First-principles data

When CdXe₂Br₂ in R3̄m is calculated with HSE06, the theoretical least direct gap is 4.51 eV.